First-principles data

At the ωB97X-D3(BJ) level, the gas-phase reaction MoOF4 + Si(OCH3)(OSiH3)3 → MoO(CH3O)F3 + SiF(OSiH3)3 (second reactant: a molecular model of a methoxy group; surface modeled: silica) shows a 298 K reaction entropy at 1 bar of 0.0 J/(mol K). According to r2SCAN+rVV10 with HSE06 band edges, substitutional Br on the Te site in rhombohedral Bi₂Te₃ (on the 3a site with 6 Bi neighbours at a mean 3.27 Å) (remark: this method missed its lab check) has a maximum stable charge state of 1 e and a lowest charge state that is stable of 0.00 e. According to r2SCAN, Ni segregated at the Σ9 (114)[1-10] symmetric tilt grain boundary in fcc Cu (one solute atom per 1.08 nm²) (remark: not checked against measurements) has a FS segregation energy with the solute in its most stable site on either fracture surface, substitutional site in bulk Cu as zero (negative = bound) of 0.07 eV. At the PBEsol ΔSCF on r2SCAN+rVV10 geometries level, an O atom (bonded to C) of intact adsorbed CO on bare In0.5Ga0.5As(110) (coverage 0.69 per nm²) (remark: its lab check passed, but had no case like this; the alloy is an ordered stand-in; less sure, as electrons probably drifted into a level that the hole pulls down) shows a BE(O 1s) relative to E_vac of the surface prior to adsorption (single-line experimental calibration) of 538.94 eV. According to PBEsol on HSE06 geometries, a Si dangling bond (backed by two N and one O) with As in place of the Si (charge 0; 0.4 Å into the amorphous Si3N4 from the interface; nearest its centre are As at 0.0 Å, O at 1.8 Å and N at 1.8 Å) in a stack of SiO₂ over Si₃N₄ (remark: atoms' shifts narrowly missed their lab check; one small model of the interface) has a defect-induced initial-state O 1s binding-energy shift for one atom 3.0 Å from the defect center (lower-valued of 2 site types at that distance) of -0.01 eV, an initial-state O 1s BE shift due to the defect for the atom with the higher of 2 distinct values 3.0 Å from its center of 0.14 eV, an initial-state ΔBE(O 1s) due to the defect (avg. of 2 atoms, 3.3 Å from defect center) of 0.05 eV, a defect-induced initial-state N 1s core-level shift for one atom 3.3 Å from the defect center of -0.06 eV, a defect-induced initial-state Si 2p core-level shift for one atom 3.3 Å from the defect center of 0.04 eV and a defect-induced initial-state Si 2p core-level shift for one atom 3.6 Å from the defect center of 0.08 eV. At the harmonic transition-state theory on rev-vdW-DF2 level, the reaction MoF6* → MoF5* + F* on Mo(321) precovered with 10.8 O per nm² (1.11 nm² cell) (remark: this method missed its lab check on clean surfaces' barriers; the layer rearranges into a higher form than its reference, and a lower one may exist; may be too fast, as any rise to the separated fragments isn't counted; further bonds break past the saddle) shows a log10(sr) at 300 °C, with sr the reactive sticking coefficient without blocking by the layer of 0.0. At the HSE06 level, a W interstitial in Zn₃MgSe₄ in P-43m (an ordered alloy) shows a nearest-neighbour W–Se distance, charge state +3 of 2.69 Å, a nearest-neighbour W–Zn distance, charge state +2 of 2.62 Å, a nearest-neighbour W–Zn distance, charge state +1 of 2.61 Å and a nearest-neighbour W–Zn distance, charge state 0 of 2.51 Å. According to r2SCAN, an extra Al atom in amorphous As2Se3 (charge +1, Fermi level at mid-gap, mean over cells' lowest sites) (remark: not checked against measurements; a learned potential made the glass; the guest binds to a flaw of the glass in some cells) has a dissolution energy relative to bulk Al of -1.61 eV and a solution energy (atomic Al reference) of -5.20 eV. At the r2SCAN level, an In atom (bonded to 4 O and 1 H; to 5 O without the defect; 1.93 Å from the defect) at an O vacancy holding one H (charge -1; as H on metal; the missing O was bonded to 2 In, 1 Ga and 1 Zn; nearest metals Zn at 2.0 Å, Ga at 2.1 Å, In at 2.3 Å, In at 2.5 Å and In at 3.2 Å) in a-In–Ga–Zn–O with cation ratio In:Ga:Zn = 3:1:1 (remark: such values missed their lab check, which had only other elements; a learned potential made the glass; it may ionize in a larger cell; metals trap two of the electrons, and in HSE06 such forms are almost never as stable as charge +1) shows a C_Q (e²qQ/h) of ¹¹⁵In of -216 MHz and an EFG asymmetry parameter η of 0.50. According to HSE06, the S–N complex (S_C–Nᵢ) in 4H-SiC (in its lowest form at each charge) (remark: not checked against measurements) has a charge-state -1 relaxation volume, Fermi level pinned to the valence band edge of 20.7 Å^3, a defect relaxation volume in charge state -1 at EF = E_CBM of 20.3 Å^3, a dΔE_f/dε for (001) in-plane biaxial strain (positive in tension), q = -1, εF = 0 at the VBM of -470 meV/%, a strain derivative of the defect formation energy for uniaxial stress along [100] (tensile strain positive), charge state -1, EF at the VBM, minimum over defect orientations of -194 meV/% and a maximum strain derivative of the defect formation energy over orientations, uniaxial tension along [100], charge state -1, Fermi level at the VBM of -170 meV/%. According to r2SCAN+rVV10, a single N₂ molecule on ideal (defect-free) free-standing 2D InSe monolayer (at the transition state for passing through) (remark: bonds of the sheet break open) has a largest sheet-atom displacement of 1.72 Å, a sheet deformation energy of 2.58 eV and a net spin moment of 0.00 μ_B. At the RPBE//rev-vdW-DF2 level, the reaction Ni(CH2CHCH2)(Cp)* → Ni(cyclo[CCHCHCHCH])(CH2CHCH2)* + H* on Si-terminated NiSi2(111) precovered with 2.6 N(CH3)2 per nm² (1.15 nm² cell) (remark: the reactant is unbound in this method, so this means little) shows an activation energy from the adsorbed reactant of 1.39 eV. According to r2SCAN, a pair of Cu atoms, each substituting for Ru, in Ru in P6₃/mmc (96-site supercell, 2.63 Å apart, on lattice sites 2.65 Å apart, sharing 4 host neighbours) (remark: this method missed its lab check on indium's pairs in Cu and Ag) has an E_bind (> 0 attractive, < 0 repulsive) of 0.226 eV. At the LAK on r2SCAN geometries level, a Zn atom (bonded to 4 O at 1.89 to 2.07 Å) in amorphous In-Ga-Zn oxide (In:Ga:Zn = 1:1:4) (defect-free, quenched sample 5) (remark: such values missed their lab check; a learned potential made the glass) shows a ⁶⁷Zn quadrupole coupling constant (C_Q) of -19.2 MHz. At the HSEsol level, Hf on Al's site next to Mg on Al's site in alpha-Al2O3 in R-3c (in its lowest form at each charge) (remark: the supercell may bias an open shell's anisotropy; not checked against measurements) shows a dΔE_f/dε for (001) in-plane biaxial strain (positive in tension), q = -1, εF = 0 at the VBM of -601 meV/% and a dE^f/dε under [100] uniaxial tension, charge state -1, EF = EV of -212 meV/%. At the r2SCAN with semicore states level, an O atom (bonded to 1 Ga and 3 Zn at 1.87 to 2.08 Å) in amorphous oxide of Ga and Zn in the atomic ratio 1:2 (defect-free, quenched sample 5) (remark: such values missed their lab check; a learned potential made the glass) shows a ¹⁷O quadrupolar coupling constant C_Q of -3.63 MHz.